RaCaScPO₆ (F-43m)
functional: PBEsol
remark: without LO-TO splitting
highest Γ-point phonon frequency: 760 cm^-1